Calculations on InLuLiCa (F-43m) with r2SCAN yield a mean atomic volume of 26.0 Å³ per atom.